MgCo2AsP in Cm by r2SCAN+rVV10 (remark: doubtful: it includes the strain energy of another functional's geometry) -> formation energy -0.4 eV/atom
LaOs2Zn2C in P4/mmm, no. 123 by RPA@r2SCAN -> formation energy -0.1 eV/atom
Cd4Zn3S6Se in R3m, no. 160 by HSE06 -> formation energy -0.8 eV/atom
CaTl2Se2O8 in R-3m, no. 166 by HSE06 -> formation energy -1.2 eV/atom